First-principles data

amorphous Ga-Zn-O with Ga:Zn = 1:1, O atom (bonded to 2 Ga and 1 Zn; 2.93 Å from the defect) at an O vacancy holding two H (charge +2; as one H on metal and a hydroxyl; the missing O was bonded to 2 Ga and 1 Zn; nearest metals Ga at 1.9 Å, Ga at 1.9 Å, Ga at 3.5 Å, Zn at 3.8 Å and Ga at 3.8 Å) by HSE06 on r2SCAN geometries (remark: such values missed their lab check; a learned potential made the glass; includes a lasting rearrangement of the glass) → ¹⁷O QCC (C_Q) 5.83 MHz
amorphous Ga-Zn-O with Ga:Zn = 1:2, O atom (bonded to 1 Ga and 3 Zn; 3.06 Å from the defect) at an O vacancy holding one H (charge -1; as H on metal; the missing O was bonded to 1 Ga and 2 Zn; nearest metals Zn at 1.3 Å, Zn at 2.0 Å, Ga at 2.7 Å, Ga at 3.2 Å and Ga at 3.4 Å) by DFT-r2SCAN (remark: such values missed their lab check; a learned potential made the glass; metals trap two of the electrons, and in HSE06 such forms are almost never as stable as charge +1; the sign means little, as η is near 1) → ¹⁷O QCC (C_Q) 1.15 MHz, electric-field-gradient (EFG) asymmetry η 0.94
amorphous In-Ga-Zn oxide (In:Ga:Zn = 4:1:1), O atom (bonded to 2 In and 1 Zn; 3.29 Å from the defect) at an O vacancy (charge 0; the missing O was bonded to 3 In; nearest metals In at 1.7 Å, In at 2.1 Å, In at 2.5 Å, In at 3.1 Å and In at 3.1 Å) by HSE06 on r2SCAN geometries (remark: such values missed their lab check; a learned potential made the glass; it may ionize in a larger cell) → ¹⁷O QCC (C_Q) 4.54 MHz
amorphous mixed oxide of indium, gallium and zinc in the atomic proportions 3:2:1, O atom (of a hydroxyl; neighbours Ga at 2.04 Å (which has 5 O), In at 2.22 Å (6 O), In at 2.41 Å (6 O); H at 0.972 Å; 0.97 Å from the defect) at interstitial H (charge +1; as a hydroxyl; nearest metals Ga at 2.5 Å, In at 2.6 Å, In at 2.8 Å, In at 3.1 Å and In at 3.3 Å) by HSE06 on r2SCAN geometries (remark: such values missed their lab check; a learned potential made the glass) → ¹⁷O QCC (C_Q) -6.63 MHz, electric-field-gradient (EFG) asymmetry η 0.54